Simulation summary

gallium zinc oxide (amorphous, 5 Ga per 1 Zn), Ga atom (neighbours O at 1.83, 1.84, 1.84 and 1.92 Å; nearest metal Ga at 2.81 Å; 3.63 Å from the defect) at interstitial H (charge +1; as a hydroxyl; nearest metals Ga at 2.3 Å, Ga at 2.4 Å, Ga at 2.7 Å, Ga at 2.9 Å and Ga at 3.0 Å) by LAK ΔSCF on r2SCAN geometries (remark: not checked against measurements; a learned potential made the glass; without the cell's charged background, about 0.2 eV higher per unit of positive charge) → Ga 2p core-level binding energy shift relative to the Ga average in the defect-free film -0.25 eV
amorphous In-Ga-Zn oxide (In:Ga:Zn = 1:2:1), Ga atom (with a share of the trapped electrons; neighbours O at 1.84, 1.91 and 2.02 Å; nearest metal Ga at 2.43 Å; 2.09 Å from the defect) at an O vacancy holding one H (charge -1; as H on metal; the missing O was bonded to 2 Ga and 1 Zn; nearest metals Ga at 1.4 Å, Ga at 2.1 Å, Zn at 2.6 Å, Ga at 2.9 Å and Ga at 3.1 Å) by r2SCAN ΔSCF (remark: not checked against measurements; a learned potential made the glass; it may ionize in a larger cell; metals trap two of the electrons, and in HSE06 such forms are almost never as stable as charge +1; without the cell's charged background, about 0.2 eV higher per unit of positive charge) → Ga 2p core-level binding energy shift relative to the Ga average in the defect-free film -0.68 eV
indium gallium oxide (amorphous, 1 In per 5 Ga), Ga atom (with a share of the trapped electrons; neighbours O at 1.89, 1.89 and 1.93 Å; H at 2.02 Å; nearest metal In at 2.70 Å; 1.59 Å from the defect) at an O vacancy holding one H (charge -1; as H on metal; the missing O was bonded to 1 In and 2 Ga; nearest metals Ga at 1.6 Å, Ga at 2.0 Å, In at 2.2 Å, Ga at 3.3 Å and Ga at 3.3 Å) by r2SCAN ΔSCF (remark: not checked against measurements; a learned potential made the glass; metals trap two of the electrons, and in HSE06 such forms are almost never as stable as charge +1; without the cell's charged background, about 0.2 eV higher per unit of positive charge) → Ga 2p core-level binding energy shift relative to the Ga average in the defect-free film -0.27 eV
amorphous In-Ga oxide (In:Ga = 1:2), Ga atom (neighbours O at 1.84, 1.88 and 1.90 Å; H at 1.51 Å; nearest metal In at 2.85 Å; 1.51 Å from the defect) at an O vacancy holding one H (charge -1; as H on metal; the missing O was bonded to 1 In and 2 Ga; nearest metals Ga at 1.7 Å, Ga at 1.9 Å, In at 2.2 Å, In at 3.2 Å and Ga at 3.5 Å) by HSE06 ΔSCF on r2SCAN geometries (remark: not checked against measurements; a learned potential made the glass; the structure isn't a minimum in HSE06; metals trap two of the electrons, and in HSE06 such forms are almost never as stable as charge +1; without the cell's charged background, about 0.2 eV higher per unit of positive charge) → Ga 2p core-level binding energy shift relative to the Ga average in the defect-free film -0.46 eV
amorphous SiO2 on amorphous InGaZnO4, Ga atom (bonded to 4 O at 1.81 to 2.05 Å and 1 Cl at 2.39 Å; bonded to the added Cl; 2.4 Å into the amorphous InGaZnO4 from the interface) at an O vacancy with added Cl (charge +1; 3.3 Å into the amorphous InGaZnO4 from the interface) in a stack by PBEsol ΔSCF on HSE06 geometries (remark: atoms' shifts narrowly missed their lab check; one small model of the interface; includes a wider rearrangement of the stack) → Ga 2p chemical shift from the average binding energy in the bulk-like region of the amorphous InGaZnO4 in the absence of the defect 0.68 eV, gallium 2p chemical shift excluding final-state screening, referred to the average photoemission line inside the amorphous InGaZnO4 film without the defect 0.70 eV, Ga 2p CLS, screening part (ref. mean line inside defect-free a-InGaZnO4) -0.02 eV
a-Al2O3 on (-201)-oriented β-Ga2O3, Ga atom (bonded to 5 O at 1.90 to 2.04 Å; 2.2 Å from the defect's centre; 2.3 Å into the β-Ga2O3 from the interface) at an O vacancy (charge +2; 0.8 Å into the β-Ga2O3 from the interface) in a stack by HSE06 ΔSCF (remark: atoms' shifts narrowly missed their lab check; one small model of the interface; the glass has partly ordered; includes a wider rearrangement of the stack) → Ga 2p CLS vs. the mean Ga 2p line in pristine β-Ga2O3 0.91 eV
amorphous In-Ga-Zn oxide (In:Ga:Zn = 3:2:1), Ga atom (neighbours O at 1.81, 1.88 and 1.92 Å; H at 1.53 Å; nearest metal Zn at 2.75 Å; 1.53 Å from the defect) at an O vacancy with two H 2.1 and 4.1 Å away (charge +2; as one H on metal and a hydroxyl; the missing O was bonded to 1 In and 2 Ga; the metals nearest to the vacant site are Ga at 2.4 Å, In at 2.5 Å, Ga at 2.6 Å, In at 3.2 Å and In at 3.3 Å) by LAK ΔSCF on r2SCAN geometries (remark: not checked against measurements; a learned potential made the glass; without the cell's charged background, about 0.2 eV higher per unit of positive charge) → Ga 2p core-level binding energy shift relative to the Ga average in the defect-free film 0.06 eV
amorphous In-Ga-Zn oxide (In:Ga:Zn = 4:2:3), Ga atom (with a share of the trapped electrons; neighbours O at 1.84, 1.90 and 2.02 Å; nearest metal Zn at 2.50 Å; 1.49 Å from the defect) at an O vacancy (charge 0; the missing O was bonded to 1 In, 1 Ga and 2 Zn; nearest metals Ga at 1.5 Å, Zn at 1.7 Å, Zn at 2.1 Å, In at 2.4 Å and Zn at 3.4 Å) by HSE06 ΔSCF on r2SCAN geometries (remark: not checked against measurements; a learned potential made the glass) → Ga 2p core-level binding energy shift relative to the Ga average in the defect-free film -0.52 eV
a-In–Ga–Zn–O with cation ratio In:Ga:Zn = 1:4:1, Ga atom (neighbours O at 1.87, 1.88, 1.94 and 2.22 Å; H at 1.73 Å; nearest metal Zn at 2.99 Å; 1.73 Å from the defect) at an O vacancy holding two H (charge +2; as one H on metal and a hydroxyl; the missing O was bonded to 1 In, 1 Ga and 1 Zn; nearest metals Ga at 2.0 Å, In at 2.2 Å, Zn at 2.2 Å, Ga at 3.2 Å and Ga at 3.8 Å) by HSE06 ΔSCF on r2SCAN geometries (remark: not checked against measurements; a learned potential made the glass; without the cell's charged background, about 0.2 eV higher per unit of positive charge) → Ga 2p core-level binding energy shift relative to the Ga average in the defect-free film 0.49 eV
gallium zinc oxide (amorphous, 1 Ga per 1 Zn), Ga atom (neighbours O at 1.82, 1.87 and 1.92 Å; H at 1.54 Å; nearest metal Zn at 2.96 Å; 1.54 Å from the defect) at an O vacancy holding one H (charge -1; as H on metal; the missing O was bonded to 2 Ga and 1 Zn; nearest metals Zn at 1.7 Å, Ga at 1.7 Å, Ga at 2.1 Å, Zn at 3.4 Å and Ga at 3.5 Å) by HSE06 ΔSCF on r2SCAN geometries (remark: not checked against measurements; a learned potential made the glass; metals trap two of the electrons; without the cell's charged background, about 0.2 eV higher per unit of positive charge) → Ga 2p core-level binding energy shift relative to the Ga average in the defect-free film -0.45 eV
Si3N4/Al0.25Ga0.75N (polar faces), Ga atom (bonded to 3 N at 1.88 to 1.89 Å; 2.3 Å from the defect's centre; 1.1 Å into the Al0.25Ga0.75N from the interface at the metal face (0001) of Al0.25Ga0.75N) at an N vacancy (charge +3; 1.2 Å into the amorphous Si3N4 from the interface at the metal face (0001) of Al0.25Ga0.75N) in a stack by HSE06 ΔSCF (remark: atoms' shifts narrowly missed their lab check; one small model of the interface) → Ga 2p core-level shift (CLS) from the mean binding energy inside the Al0.25Ga0.75N in the absence of the defect 1.83 eV
(1-100) GaN capped with SiO2, Ga atom (bonded to 3 N at 1.96 to 1.97 Å and 1 Ga at 2.85 Å; 1.9 Å from the defect's centre; 3.7 Å into the GaN from the interface) at an N vacancy (charge 0; spin moment 1 μB; 4.4 Å into the GaN from the interface) in a stack by PBEsol ΔSCF on HSE06 geometries (remark: atoms' shifts narrowly missed their lab check; one small model of the interface; the mean of any spin-split line) → Ga 2p core-level shift (CLS) from the mean binding energy inside the GaN in the absence of the defect -0.23 eV
a-In–Ga–Zn–O with cation ratio In:Ga:Zn = 1:1:2, Ga atom (with a share of the trapped electrons; neighbours O at 1.91, 1.94 and 1.94 Å; nearest metal Ga at 2.44 Å; 1.54 Å from the defect) at an O vacancy holding one H (charge -1; as H on metal; the missing O was bonded to 2 Ga and 1 Zn; nearest metals Ga at 1.5 Å, Ga at 1.7 Å, Zn at 2.1 Å, Zn at 3.2 Å and Zn at 3.4 Å) by LAK ΔSCF on r2SCAN geometries (remark: not checked against measurements; a learned potential made the glass; metals trap two of the electrons, and in HSE06 such forms are almost never as stable as charge +1; without the cell's charged background, about 0.2 eV higher per unit of positive charge) → Ga 2p core-level binding energy shift relative to the Ga average in the defect-free film -0.50 eV
amorphous In-Ga-Zn oxide (In:Ga:Zn = 2:3:1), Ga atom (neighbours O at 1.88, 1.95, 1.97 and 2.03 Å; H at 1.58 Å; nearest metal Ga at 2.99 Å; 1.58 Å from the defect) at an O vacancy holding two H (charge 0; as two H on metals; the missing O was bonded to 1 In, 2 Ga and 1 Zn; nearest metals Ga at 2.0 Å, Ga at 2.2 Å, In at 2.3 Å, Zn at 2.8 Å and Ga at 3.4 Å) by LAK ΔSCF on r2SCAN geometries (remark: not checked against measurements; a learned potential made the glass) → Ga 2p core-level binding energy shift relative to the Ga average in the defect-free film -0.29 eV
Al2O3 on As-terminated In0.5Ga0.5As(001), Ga atom (bonded to 3 As at 2.41 to 2.45 Å; 3.5 Å from the defect's centre; 2.9 Å into the In0.5Ga0.5As from the interface) at an As dangling bond (backed by one As, one Ga and one In) with O in place of the As (charge 0; 1.5 Å into the In0.5Ga0.5As from the interface) in a stack by PBEsol ΔSCF on HSE06 geometries (remark: atoms' shifts narrowly missed their lab check; one small model of the interface; the alloy is an ordered stand-in) → defect-induced shift in the Ga 2p binding energy of the same atom 0.23 eV, Ga 2p initial-state shift referenced to the same atom without the defect 0.25 eV, final-state term of ΔEB(Ga 2p) relative to the same atom in the defect-free model -0.02 eV
indium gallium oxide (amorphous, 1 In per 1 Ga), Ga atom (with a share of the trapped electrons; neighbours O at 1.84, 1.92 and 1.96 Å; nearest metal In at 2.62 Å; 1.5 Å from the defect) at an O vacancy holding one H (charge -1; as H on metal; the missing O was bonded to 2 In and 1 Ga; nearest metals Ga at 1.5 Å, In at 1.8 Å, In at 2.3 Å, Ga at 3.0 Å and Ga at 3.3 Å) by LAK ΔSCF on r2SCAN geometries (remark: not checked against measurements; a learned potential made the glass; it may ionize in a larger cell; metals trap two of the electrons, and in HSE06 such forms are almost never as stable as charge +1; without the cell's charged background, about 0.2 eV higher per unit of positive charge) → Ga 2p core-level binding energy shift relative to the Ga average in the defect-free film -0.51 eV